DFT results

Within DFT-HSE06, tau-MnAl (P4/mmm) (remark: doubtful) is found to have a softest optical mode frequency at q = 0 (negative if unstable) of 251.2 cm-1.
Within AM05, V4RhAu3 (I4/mmm) (remark: doubtful: it includes the strain energy of another functional's geometry) is found to have a formation energy from the elements of -0.09 eV/atom.
Within DFT-PBEsol, Sr2SiO4 (P21/m) is found to have a theoretical minimum direct band gap of 4.571 eV.
SrMg (Pmma) was studied in PET-OMAD-S (machine-learned potential), where its maximum phonon frequency at Γ (simulation cell) equals 168.8 cm-1.
MoBiAs (Cmc2_1) was studied in r2SCAN+rVV10, where its formation energy from the elements equals 0.20 eV/atom.
KCuCl2 (I-42d) (+1.5% biaxial strain parallel to (001), zero out-of-plane strain) was studied in DD-RSH-CAM, where its theoretical band-gap energy equals 5.24 eV.
Ta2MoWS8 (P1) was studied in HSE06+D3(BJ), where its V/N equals 17.3 Å3/atom.
Within MACE-MPA-0 (machine-learned potential), BaGe2 (P-3m1) is found to have a softest optical mode frequency at q = 0 (negative if unstable) of 102.9 cm-1.